First-principles data

Q: What does HSE06 give for P substituting for O in Rb3WO3F3 (R3) (1 in 9)?
A: The substitution energy E$_{sub}$ is 5.43 eV.

Task: estimate the PBEsol result for a $\mathrm{Rh_{Ni}}$ center in wolframite-type nickel molybdate (site fraction 1/4) (remark: not the ground state).
Answer: substitution energy E$_{sub}$ 0.35 eV

Task: estimate the optB88-vdW result for Si substituting for Bi in In3Bi3Se8 (R-3m) (1 in 6) (remark: doubtful: it includes the strain energy of another functional's geometry).
Answer: substitution energy E$_{sub}$ 0.89 eV

Task: estimate the r2SCAN result for Pb substituting for Cu in Ba3Cu2Fe2O5Se2 (Fmmm) (1 in 4) (remark: not the ground state).
Answer: substitution energy E$_{sub}$ 1.51 eV

Q: What does MACE-MPA-0 (machine-learned potential) give for a $\mathrm{Ge_{Al}}$ center (11-fold site) in Fe$_5$Al$_8$ (I$\bar{4}$3m) (site fraction 1/16)?
A: The substitution energy E$_{sub}$ is 0.44 eV.

Q: What does LDA give for a $\mathrm{B_{Ge}}$ center (site 2 of 4) in SnGe$_5$ (C222$_1$) (site fraction 1/20)?
A: The substitution energy E$_{sub}$ is 0.90 eV.

Task: estimate the HSE06 result for a $\mathrm{Zn_{Si}}$ center in ditantalum silicide (Ta$_2$Si) (I4/mcm) (site fraction 1/8) (remark: doubtful: it includes the strain energy of another functional's geometry).
Answer: substitution energy E$_{sub}$ 1.72 eV

Q: What does MACE-MPA-0 (machine-learned potential) give for Au substituting for Pd (12-fold site) in SrPd3P (C2/m) (1 in 18)?
A: The substitution energy E$_{sub}$ is 0.52 eV.

Task: estimate the PBEsol result for Zr substituting for Pu in PuIr2 (Fd-3m) (1 in 8).
Answer: substitution energy E$_{sub}$ 0.15 eV

Task: estimate the r2SCAN result for a $\mathrm{Cl_{S}}$ center (site 1 of 4) in Cd$_5$ZnS$_4$Se$_2$ (P1) (site fraction 1/8).
Answer: substitution energy E$_{sub}$ 0.84 eV

Task: estimate the MACE-MPA-0 (machine-learned potential) result for a $\mathrm{Ge_{Bi}}$ center in CsLiTlBi (R3m) (site fraction 1/8).
Answer: substitution energy E$_{sub}$ 0.98 eV

Task: estimate the r2SCAN+SOC result for a $\mathrm{Sn_{Ge}}$ center (site 2 of 2) in Mo$_{12}$PtGe$_3$ (Pmmm) (site fraction 1/6) (remark: doubtful: it includes the strain energy of another functional's geometry).
Answer: substitution energy E$_{sub}$ 0.98 eV

Q: What does N12 give for a $\mathrm{Cl_{Se}}$ center in Y$_4$AsSe$_3$ (Pm$\bar{3}$m) (site fraction 1/12) (remark: doubtful: it includes the strain energy of another functional's geometry)?
A: The substitution energy E$_{sub}$ is 1.16 eV.

Q: What does HSE06 give for a $\mathrm{Hf_{Zr}}$ center in Zr$_2$AgSe$_4$ (I4$_1$/amd) (site fraction 1/8)?
A: The substitution energy E$_{sub}$ is 0.16 eV.

Q: What does MACE-MPA-0 (machine-learned potential) give for Pb substituting for Al (site 1 of 2) in ScInAl2N4 (Pmm2) (1 in 8)?
A: The substitution energy E$_{sub}$ is 5.84 eV.

Q: What does SOGGA give for a $\mathrm{Hf_{Sc}}$ center in ScGaAl (P$\bar{6}$m2) (site fraction 1/12) (remark: doubtful)?
A: The substitution energy E$_{sub}$ is 0.44 eV.

Q: What does PBEsol+D3(BJ) give for In substituting for Hg (site 2 of 2) in MgCd3Hg2Te6 (C2) (1 in 6) (remark: doubtful: it includes the strain energy of another functional's geometry)?
A: The substitution energy E$_{sub}$ is 0.39 eV.

Task: estimate the r2SCAN result for a $\mathrm{Sb_{Pt}}$ center (site 1 of 2) in TiPt$_3$Te$_8$ (P$\bar{3}$m1) (site fraction 1/12) (remark: doubtful: it includes the strain energy of another functional's geometry).
Answer: substitution energy E$_{sub}$ 1.47 eV

Task: estimate the HSE06 result for a $\mathrm{Sn_{Bi}}$ center in BiAlF$_6$ (R$\bar{3}$) (site fraction 1/4).
Answer: substitution energy E$_{sub}$ 1.05 eV

Task: estimate the r2SCAN+D3(BJ) result for a $\mathrm{Ti_{Sn}}$ center in NiAs-type SnCu (site fraction 1/16).
Answer: substitution energy E$_{sub}$ 0.76 eV

Task: estimate the optB88-vdW result for a $\mathrm{In_{Sn}}$ center in BaAu$_2$SnS$_4$ (C222$_1$) (site fraction 1/4).
Answer: substitution energy E$_{sub}$ 0.05 eV

Q: What does PET-OMAD-S (machine-learned potential) give for a $\mathrm{I_{Se}}$ center (next to 1 Nb and 2 Zr) in a sheet of Zr$_2$NbSe$_6$ (site fraction 1/18)?
A: The substitution energy E$_{sub}$ is 0.18 eV.

Q: What does MACE-MPA-0 (machine-learned potential) give for a $\mathrm{Cr_{Al}}$ center (4-fold site) in rhombohedral aluminum carbide (R$\bar{3}$m) (site fraction 1/36)?
A: The substitution energy E$_{sub}$ is 0.78 eV.

Q: What does r2SCAN give for a $\mathrm{Sc_{Mo}}$ center in a sheet of ordered W$_{0.5}$Mo$_{0.5}$S$_2$ (site fraction 1/6) (remark: doubtful)?
A: The substitution energy E$_{sub}$ is 0.07 eV.